{"formula": "NH2⁻ formation from Ga(NH2)2 by gas-phase DEA with loss of neutral Ga(NH2)", "xc": "r2SCAN-D4//ωB97X-D3(BJ)", "remark": "not checked against measurements", "thermochemical threshold Eth(0 K) [eV]": 1.14}
{"formula": "H-atom loss on electron ionization of gaseous CF3CH2OH (products: CF3CHOH⁺ + H + 2 e⁻)", "case": "parent molecule: 2,2,2-trifluoroethanol", "xc": "CCSD(T)//ωB97X-D3(BJ)", "thermochemical threshold Eth(0 K) [eV]": 12.29}
{"formula": "amorphous In-Ga-Zn-O (In:Ga:Zn = 4:1:1)", "case": "O atom (bonded to 3 In and 1 Zn; 3.47 Å from the defect) at an O vacancy (charge +2; the missing O was bonded to 3 In and 1 Zn; nearest metals In at 2.4 Å, In at 2.4 Å, In at 2.5 Å, Zn at 2.5 Å and Zn at 3.2 Å)", "xc": "DFT (r2SCAN)", "remark": "not checked against measurements; a learned potential made the glass; without the cell's charged background, about 0.2 eV higher per unit of positive charge; with the core hole its sign may differ", "initial-state O 1s core-level shift (CLS) from the mean O binding energy in the defect-free film [eV]": 0.08, "O 1s binding energy shift without final-state effects, relative to the same atom in the absence of the defect [eV]": 0.22}
{"formula": "single Cu adatom at an A-type step on Cu(111) with Si in every other edge site", "xc": "transition-state theory on PBEsol with r2SCAN+rVV10's prefactor", "remark": "the same calculation in r2SCAN+rVV10 missed its lab check on barriers; the added element's arrangement is assumed", "per-path rate constant for interlayer hopping down the step at 25 °C [s⁻¹]": 2.4e+07, "per-path rate constant for interlayer hopping down the step at 100 °C [s⁻¹]": 2.4e+08, "per-path rate constant for interlayer hopping down the step at 250 °C [s⁻¹]": 3.2e+09, "per-path rate constant for interlayer hopping down the step at 400 °C [s⁻¹]": 1.4e+10}
{"formula": "the gas-phase reaction Si(OMe)3(iPr-amd) → Si(OMe)3 + iPr-amd", "case": "iPr-amd: N,N'-diisopropylacetamidinato", "xc": "a collision-limit estimate on CCSD(T)//PBE0-D3(BJ)", "remark": "not checked against measurements", "log10 of the upper limit to the high-pressure-limit rate constant (s⁻¹) at 200 °C": -25.4, "log10 of the upper limit to the high-pressure-limit rate constant (s⁻¹) at 300 °C": -17.2, "log10 of the upper limit to the high-pressure-limit rate constant (s⁻¹) at 400 °C": -11.4}
{"formula": "anatase TiO2:In (2 In replacing Ti, 1 O vacancy, 16-formula-unit cell)", "case": "lowest arrangement found, stress-free, space group Pm, the ideal anatase cell's axes a ≤ b, single domain at 0 K and fixed strain", "xc": "DFT (PBEsol)", "remark": "the same calculation in r2SCAN+rVV10 missed its lab check", "secant permittivity along a between ±1 MV/cm": 67.3, "ΔPa at E = 1 MV/cm [μC/cm2]": 5.87, "stored energy density at 1 MV/cm along a [J/cm³]": 2.76}
{"formula": "CHCHCH(a) → C2H2(a) + CH(a) at the Si-terminated NiSi2(111) surface", "xc": "RPBE//rev-vdW-DF2", "ETS − EIS, with the adsorbed reactant as initial state [eV]": 2.52}
{"formula": "reaction 2 Rh(CH2CHCH2)(CO)2(g) + 5 Al(CH3)3(g) → Rh2Al5(s) + 21/2 C2H2(g) + 4 CO(g) + 17 H2(g)", "xc": "ωB97M(2) with measured sublimation enthalpies and rev-vdW-DF2's formation energy of the solid", "remark": "the same calculation in ωB97M-V missed its lab check", "298 K reaction enthalpy [eV]": 24.10}
{"formula": "Ni_4 on fully CH3-terminated Si(111) (one CH3 on each top Si atom)", "case": "not reacted with the substrate", "xc": "DFT (PBEsol)", "remark": "the same calculation in r2SCAN+rVV10 missed its lab check; may include a change of the surface itself; an atom lies within the surface; the flat form isn't level", "energy of the heaped or upright form less the flat-lying form [eV]": 0.46}
{"formula": "wz-AlN:Mg,Sn with 16.7% Mg and 16.7% Sn as percentages of all cation sites", "case": "fully relaxed, single Al32Mg8Sn8N48 SQS, single domain", "xc": "DFT (PBEsol)", "remark": "not checked against measurements", "stiffness coefficient C11 [GPa]": 307, "stiffness coefficient C12 [GPa]": 120, "stiffness coefficient C13 [GPa]": 98, "stiffness coefficient C33 [GPa]": 288, "stiffness coefficient C44 [GPa]": 87}
{"formula": "InAl7N8", "sg": "Cm", "case": "K on In's site, an ordered alloy", "xc": "DD-RSH-CAM", "K–N nearest-neighbour bond length for charge -1 [Å]": 2.26, "K dopant offset from the lattice site at q = -1 [Å]": 0.23, "K–N nearest-neighbour bond length for charge -2 [Å]": 2.34, "K dopant offset from the lattice site at q = -2 [Å]": 0.18}
{"formula": "gaseous TiF(NMe2)", "case": "name: (dimethylamido)fluorotitanium", "xc": "B2GP-PLYP-D3(BJ)//ωB97X-D3(BJ)", "remark": "not checked against measurements; spin-contaminated", "VEA [eV]": 0.36, "AEA [eV]": 0.45, "vertical detachment energy (VDE) of the anion [eV]": 0.49}
{"formula": "an adatom of K on free-standing monolayer 2H-WSe2", "xc": "r2SCAN+rVV10", "remark": "depends on the cell's size; not checked against measurements", "defect formation energy in the neutral charge state, with the K chemical potential set by bcc K [eV]": -0.42}
{"formula": "gaseous SiCl2I", "case": "name: dichloroiodosilyl radical", "xc": "binary-encounter-Bethe (BEB) theory on Hartree-Fock orbitals with an ωB97M-V threshold", "remark": "not checked against measurements", "maximum total electron ionization cross section σ_max [Å²]": 13.9, "electron energy at the ionization cross section maximum [eV]": 62}
{"formula": "HfSiO4", "sg": "I41/amd", "case": "Si on Hf's site, charge -1, spin 1/2, about C1 symmetry, nucleus: O with 2 Si at 1.65 to 1.75 Å and 1 Hf at 2.35 Å, 1.75 Å from the atom with the most spin", "xc": "r2SCAN on HSE06 geometries", "¹⁷O quadrupolar coupling constant CQ [MHz]": -4.85, "atomic spin population (Voronoi partitioning) [electrons]": 0.047}
{"formula": "Nb3Sb", "sg": "Pm-3n", "case": "r2SCAN structure", "xc": "hybrid DFT (HSE06)", "Sharvin conductance per unit area through the (001) plane [×10¹⁵ S/m²]": 0.214, "Sharvin conductance per unit area through the (110) plane [×10¹⁵ S/m²]": 0.225, "Sharvin conductance per unit area through the (111) plane [×10¹⁵ S/m²]": 0.233}
{"formula": "gas-phase reaction Ba(OMe)2 → Ba(OMe) + OMe", "xc": "a collision-limit estimate on CCSD(T)//PBE0-D3(BJ)", "remark": "not checked against measurements", "log10 of the upper limit to the high-pressure-limit rate constant (s⁻¹) at 200 °C": -26.0, "log10 of the upper limit to the high-pressure-limit rate constant (s⁻¹) at 300 °C": -18.6, "log10 of the upper limit to the high-pressure-limit rate constant (s⁻¹) at 400 °C": -13.4}
{"formula": "gaseous Ru(CO)3(PH3)", "case": "name: tricarbonyl(phosphine)ruthenium", "xc": "B2GP-PLYP-D3(BJ)//ωB97X-D3(BJ)", "remark": "not checked against measurements", "ionisation energy (vertical) [eV]": 8.12, "adiabatic ionisation energy [eV]": 7.29, "VEA [eV]": 0.85, "AEA [eV]": 1.51, "vertical detachment energy (VDE) of the anion [eV]": 2.60}
{"formula": "bare Au(111) substrate", "case": "ordered monolayer of the phosphonic acid C8H19O3P (R-PO(OH)2 → RPO3* + H2, R = octyl)", "xc": "optB88-vdW on rev-vdW-DF2 geometries", "remark": "this kind of calculation missed its lab check; without the herringbone reconstruction", "surface density that minimises the energy per adsorbed molecule (3.43, 3.92 and 4.58 compared) [molecules/nm²]": 3.92}
{"formula": "interstitial H near the interface of amorphous ZrO2 on amorphous Al2O3", "case": "2.8 Å into the amorphous ZrO2 from interface 1, bonded to 1 O at charge +1, bonded to 2 Zr at charge -1, Fermi level at the VBM of amorphous ZrO2, against H2 molecules", "xc": "HISS", "remark": "one site in one model; not checked against measurements", "defect formation energy in charge state -1 [eV]": 4.97}
{"formula": "Mo(C2H5)I3* + H* → MoI3* + C2H6* on Mo(110)", "xc": "harmonic transition-state theory on optB88-vdW//rev-vdW-DF2", "remark": "the same calculation in rev-vdW-DF2 missed its lab check on barriers; further bonds break past the saddle", "200 °C forward rate constant per site at unit coverages, log10(k/s⁻¹)": 3.4, "300 °C forward rate constant per site at unit coverages, log10(k/s⁻¹)": 5.1, "400 °C forward rate constant per site at unit coverages, log10(k/s⁻¹)": 6.3}
{"formula": "α-quartz SiO2", "case": "Va_{Si}, total magnetization (μB): 1 for q = -1, 0 for q = -2, metastable minimum for q = -1", "xc": "HISS", "remark": "one charge is never the lowest (negative U); such values missed their lab check", "Eem for electron capture at q = -1 (vertical, if radiative) [eV]": 2.80, "vertical optical ionization energy, electron to the conduction band, initial charge state -2 [eV]": 5.69, "vertical emission energy for radiative hole capture at charge state -2 [eV]": 3.29, "vertical absorption energy for exciting a valence band electron to the defect at charge -1 [eV]": 6.17}
{"formula": "otherwise H-saturated Ge(001)(2×1)", "case": "reaction Si2H6(g) → SiH3* + SiH3* (dissociative adsorption; SiH3 goes to the Ge atom and SiH3 to the Si atom) at the two atoms of one dimer (bare Ge and bare Si), surface cell area 2.56 nm²", "xc": "HSE06-D3(BJ)//r2SCAN+rVV10", "remark": "r2SCAN+rVV10 missed its lab check on barriers", "barrier height referenced to the adsorbed state [eV]": 0.74, "transition-state energy relative to the separated reactants [eV]": 0.03, "backward reaction barrier [eV]": 2.58, "effective energy barrier (largest climb from any state to any later state on the path) [eV]": 0.74}
{"formula": "V3GeN", "sg": "Cmcm", "case": "r2SCAN-optimized geometry with lattice parameters a < c < b", "xc": "PBEsol + Boltzmann transport with a constant mean free path", "remark": "the same calculation in r2SCAN missed its lab check; a lower, magnetic state may exist", "nH(295 K) from the magnitude of the mean Hall coefficient [×10²² cm⁻³]": 7.63, "Hall mobility μH at 295 K per nanometer of mean free path [cm² V⁻¹ s⁻¹]": 0.708}
{"formula": "bare W(110)", "case": "reaction [C7H5O]* + Mo(CO)6 → [C7H5O]Mo(CO)5* + CO at a full inhibitor layer of benzaldehyde (bound by benzaldehyde → C7H5O* + ½ H2; 2.0 per nm²), 1.48 nm² cell, gas at 10 Pa", "xc": "transition-state theory on optB88-vdW//r2SCAN+rVV10", "remark": "not checked against measurements; with estimated vibrations", "log₁₀ of the net reaction rate per surface site (s⁻¹) at 150 °C, side reactions ignored": -12.1, "log₁₀ of the net reaction rate per surface site (s⁻¹) at 250 °C, side reactions ignored": -10.3, "log₁₀ of the net reaction rate per surface site (s⁻¹) at 350 °C, side reactions ignored": -9.0}
{"formula": "InGaZnO4 (amorphous, low density, 5.53 g/cm³)", "case": "Ga atom (neighbours O at 1.83, 1.91 and 1.95 Å; H at 1.54 Å; nearest metal Ga at 2.68 Å; 1.54 Å from the defect) at interstitial H (charge -1; as H on metal; nearest metals Ga at 1.5 Å, Ga at 2.5 Å, Ga at 2.6 Å, Zn at 3.2 Å and Ga at 3.4 Å)", "xc": "HSE06 on r2SCAN geometries", "remark": "such values missed their lab check; a learned potential made the glass; usually not the lowest form at this charge; includes a lasting rearrangement of the glass", "⁷¹Ga quadrupole coupling C_Q (eQV_zz/h) [MHz]": 34.8, "electric field gradient asymmetry parameter": 0.67}
{"formula": "amorphous Al2O3 with 7.2 OH/nm²", "case": "reaction [C6H6N]* + GaMe3 → Me* + [C6H6N]GaMe2 (GaMe3 = trimethylgallium) at a full inhibitor layer of aniline (bound by aniline + OH* → C6H6N* + H2O; 4.5 per nm²), at a gas pressure of 10 Pa, in a 1.11 nm² simulation cell", "xc": "transition-state theory on optB88-vdW//r2SCAN+rVV10", "remark": "not checked against measurements; from a constrained structure, not a true saddle; one patch of a glass that a learned potential made; the slab has a lower form; with estimated vibrations", "log₁₀ of the net reaction rate per surface site (s⁻¹) at 150 °C, side reactions ignored": -26.8, "log₁₀ of the net reaction rate per surface site (s⁻¹) at 250 °C, side reactions ignored": -22.4, "log₁₀ of the net reaction rate per surface site (s⁻¹) at 350 °C, side reactions ignored": -19.3}
{"formula": "zincblende GaP", "case": "Ga_{i}, ground-state configuration in each charge state", "xc": "hybrid DFT (HSE06)", "remark": "not checked against measurements", "isotropic elastic dipole in charge state +3 with the Fermi level at the VBM (positive for lattice expansion) [eV]": 13.5}
{"formula": "two-atom system of uncharged Sr and Ba in free space", "case": "lowest unrestricted SCF solution located", "xc": "scalar-relativistic r2SCAN", "expectation value of S² at a separation of 2.4 Å": 2.08, "expectation value of S² at a separation of 2.6 Å": 2.21, "expectation value of S² at a separation of 2.8 Å": 2.31, "expectation value of S² at a separation of 3 Å": 2.36, "expectation value of S² at a separation of 3.25 Å": 2.40, "expectation value of S² at a separation of 3.5 Å": 2.43}
{"formula": "SrPd4B", "sg": "Pnma", "case": "r2SCAN-optimized geometry with lattice parameters b < a < c", "xc": "LAK + Boltzmann transport with a constant mean free path", "remark": "not checked against measurements", "transverse Lorentz-force magnetoresistance Δρ/ρ (mean over three axes, B × MFP = 100 T nm) [%]": 3.4, "transverse Lorentz-force magnetoresistance Δρ/ρ (mean over three axes, B × MFP = 1000 T nm) [%]": 97, "orbital Δρ∥/ρ0 averaged over three axes at Bℓ = 100 T·nm [%]": 1.9, "orbital Δρ∥/ρ0 averaged over three axes at Bℓ = 1000 T·nm [%]": 40}
{"formula": "electron-impact ion-pair formation from gas-phase SiF(NCO) yielding SiF⁺ and NCO⁻", "xc": "CCSD(T)//ωB97X-D3(BJ)", "remark": "not checked against measurements", "thermochemical threshold Eth(0 K) [eV]": 8.71}
{"formula": "substrate-free film comprising 5 (111) cation planes of the cubic HfO2 crystal (P-43m)", "case": "at -1.5% biaxial strain, bare, held to its symmetry", "xc": "one-shot HSE06 on r2SCAN+rVV10 orbitals and geometries", "remark": "not checked against measurements; keeps its phase only while its symmetry is held; the k-mesh can miss a band edge", "Eea relative to the bulk conduction-band edge (positively polarised face) [eV]": 2.36, "EA (bulk band edge, negative polar face) [eV]": 2.44}